Task: estimate the r2SCAN+rVV10 result for NbTeS (R3m) (remark: the magnetic order is undecided).
Answer: net magnetization 0.26 μ_B/atom

Task: estimate the r2SCAN meta-GGA result for ScIn3Se6 (R3).
Answer: net magnetization 0.00 μ_B/atom

Task: estimate the HSE06 hybrid DFT result for SnHgAg2SeS3 (P1).
Answer: net magnetization 0.00 μ_B/atom

Q: What does r2SCAN+rVV10 give for TaYC2 (R-3m)?
A: The net magnetization is 0.00 μ_B/atom.

Task: estimate the r2SCAN meta-GGA result for Pt3Ge2 (Pnma).
Answer: net magnetization 0.00 μ_B/atom

Q: What does r2SCAN meta-GGA give for EuB2O4 (Pbcn) (remark: the magnetic order is undecided)?
A: The net magnetization is 1.00 μ_B/atom.

Q: What does r2SCAN+rVV10 give for AuPd (R-3m)?
A: The net magnetization is 0.00 μ_B/atom.

Q: What does r2SCAN meta-GGA give for Ti4N5 (C2/m)?
A: The net magnetization is 0.00 μ_B/atom.

Task: estimate the HSE06 hybrid DFT result for InP3O9 (P-1).
Answer: net magnetization 0.00 μ_B/atom

Task: estimate the r2SCAN+rVV10 result for AgIrS2 (R-3m).
Answer: net magnetization 0.00 μ_B/atom

Task: estimate the r2SCAN meta-GGA result for LaTh31 (Pm-3m).
Answer: net magnetization 0.00 μ_B/atom

Task: estimate the r2SCANh result for Mo8Ga15ScO48 (Fmm2).
Answer: net magnetization 0.00 μ_B/atom

Q: What does r2SCAN meta-GGA give for YLa (P63/mmc)?
A: The net magnetization is 0.00 μ_B/atom.

Q: What does r2SCAN meta-GGA give for Be2MnSi (R3m)?
A: The net magnetization is 0.00 μ_B/atom.

Task: estimate the r2SCAN+rVV10 result for CuSiPSe (R3m).
Answer: net magnetization 0.00 μ_B/atom

Task: estimate the HSE06 hybrid DFT result for AlCuOTe (P4/nmm).
Answer: net magnetization 0.00 μ_B/atom

Q: What does r2SCAN meta-GGA give for Zn2Na3SbO6 (C2/m)?
A: The net magnetization is 0.00 μ_B/atom.

Q: What does r2SCAN+rVV10 give for Mg4Hg11VS16 (Fmm2) (remark: the magnetic order is undecided)?
A: The net magnetization is 0.00 μ_B/atom.

Q: What does r2SCANh give for NaLaSn (P63/mmc)?
A: The net magnetization is 0.00 μ_B/atom.

Q: What does HSE06+D3 give for In5Bi3Se12 (Ia-3d)?
A: The net magnetization is 0.00 μ_B/atom.

Q: What does r2SCAN meta-GGA give for Y2B4C (Pbam)?
A: The net magnetization is 0.00 μ_B/atom.

Q: What does r2SCAN+rVV10 give for Zn3Cs2S4 (Ibam)?
A: The net magnetization is 0.00 μ_B/atom.

Q: What does r2SCAN+rVV10 give for RuBi7Sb24S48 (Cm)?
A: The net magnetization is 0.00 μ_B/atom.

Task: estimate the r2SCAN meta-GGA result for half-Heusler BiCoHf.
Answer: net magnetization 0.00 μ_B/atom

Task: estimate the r2SCANh result for In17Al18BiP36 (Pm).
Answer: net magnetization 0.00 μ_B/atom

Task: estimate the r2SCAN meta-GGA result for Ga4Fe5Mn (Pmmm).
Answer: net magnetization 0.00 μ_B/atom

Task: estimate the HSEsol result for Al8Ga8Ag16OSe31 (P1).
Answer: net magnetization 0.00 μ_B/atom

Q: What does r2SCAN+rVV10 give for Pd3Ta4Te16 (C2/m)?
A: The net magnetization is 0.00 μ_B/atom.

Task: estimate the r2SCAN meta-GGA result for Ca3HoPd4 (Im-3m) (remark: 4f moments left out).
Answer: net magnetization 0.00 μ_B/atom

Q: What does r2SCAN+U give for α-VNaO3?
A: The net magnetization is 0.00 μ_B/atom.

Q: What does r2SCAN meta-GGA give for Sc2TeO6 (P321)?
A: The net magnetization is 0.00 μ_B/atom.

Q: What does r2SCAN meta-GGA give for Sr4LaSe5 (I4/mmm)?
A: The net magnetization is 0.00 μ_B/atom.